Simulation summary

diamond-cubic Ge, substitutional Rh impurity | HSE06 (remark: a charge may not be stable; a further charge may be stable; this method missed its lab check) | highest stable charge: 1 e
tausonite (TiSrO3), S on the O site | HSE06 (remark: a further charge may be stable) | highest stable charge: 4 e | lowest stable charge: 0.00 e
MgAl2O4 spinel (space group Fd-3m), As on Mg's site | r2SCAN with HSE06 band edges | highest stable charge: 3 e | lowest stable charge: -1 e
anatase (TiO2), Au on the Ti site | DD-RSH-CAM (remark: a further charge may be stable) | highest stable charge: 1 e | lowest stable charge: -3 e
Al7BN8 (space group Cm, no. 8), Zn interstitial, atomically ordered alloy | HSE06 (remark: a lower state may be missing; a further charge may be stable; this method missed its lab check) | highest stable charge: 2 e | lowest stable charge: 0.00 e
β-Ga2O3, Br on the O site, at the 4i position with 3 Ga nearest neighbours at 1.91 Å on average | HSE06 (remark: a charge may not be stable; the carriers may be the host's own; a further charge may be stable; this method missed its lab check) | highest stable charge: 2 e
hexagonal La2O3 (space group P-3m1), interstitial Ni | HSE06 (remark: a lower state may be missing; a charge may not be stable; the carriers may be the host's own; a further charge may be stable; this method missed its lab check) | highest stable charge: 4 e
ordered Sc0.125Al0.875N (space group Cm, no. 8), P on the Sc site, atomically ordered alloy | HSE06 (remark: a further charge may be stable) | highest stable charge: 2 e | lowest stable charge: 0.00 e
rhombohedral YOF (space group R-3m), B on F's site | HSE06 | highest stable charge: 4 e
4H-SiC, Ag interstitial | DD-RSH-CAM (remark: a lower state may be missing; this method missed its lab check) | highest stable charge: 2 e | lowest stable charge: 0.00 e
2H-MoSe2 (space group P63/mmc), La on Mo's site | DD-RSH-CAM (remark: this method missed its lab check) | highest stable charge: 0.00 e
InAl7N8 (space group Cm), Co on Al's site, an ordered alloy, on the 4b site with 4 N neighbours at a mean 1.89 Å | r2SCAN with HSE06 band edges (remark: this method missed its lab check) | highest stable charge: 2 e | lowest stable charge: -1 e
YAG (Al5Y3O12), Ta on the Y site | HSE06 | highest stable charge: 2 e
rhombohedral TiBaO3 (space group R3m, no. 160), As on the O site | r2SCAN with HSE06 band edges (remark: a further charge may be stable; this method missed its lab check) | highest stable charge: 5 e | lowest stable charge: -1 e
GaInZnO4 (space group R3m, no. 160), Ti on the In site | DD-RSH-CAM (remark: a further charge may be stable; this method missed its lab check) | highest stable charge: 1 e | lowest stable charge: 0.00 e
ordered GeSe0.75S0.25 (space group P-1, no. 2), F on the S site, atomically ordered alloy | HSE06 (remark: this method missed its lab check) | highest stable charge: 1 e | lowest stable charge: -1 e
As2Se3 (space group C2/m, no. 12), F on the Se site, at the 4i position with 3 As nearest neighbours at 2.64 Å on average | HSE06 (remark: this method missed its lab check) | highest stable charge: 1 e | lowest stable charge: -1 e
rutile SnO2 (space group P42/mnm), W on Sn's site | r2SCAN with HSE06 band edges (remark: a further charge may be stable) | highest stable charge: 2 e | lowest stable charge: 1 e
C (space group Fd-3m, no. 227), substitutional Li impurity | DD-RSH-CAM | highest stable charge: 1 e | lowest stable charge: -3 e
zinc-blende CdS, Ni on the Cd site | r2SCAN with HSE06 band edges (remark: a further charge may be stable; this method missed its lab check) | highest stable charge: 1 e | lowest stable charge: 0.00 e
sinoite (Si2ON2), In on the Si site | HSE06 (remark: a lower state may be missing; a further charge may be stable; not checked against measurements) | highest stable charge: 1 e | lowest stable charge: -3 e
CuAu-ordered Ga0.5Al0.5As, Ir on the Al site, atomically ordered alloy | HSE06 (remark: a charge may not be stable) | highest stable charge: 2 e
anosovite-type Ta3N5, Si interstitial | DD-RSH-CAM (remark: a further charge may be stable; a lower state may be missing; this method missed its lab check) | highest stable charge: 4 e | lowest stable charge: 0.00 e
zinc-blende GaSb (space group F-43m), Fe on Ga's site | r2SCAN+rVV10 with HSE06 band edges (remark: this method missed its lab check) | highest stable charge: 0.00 e | lowest stable charge: -1 e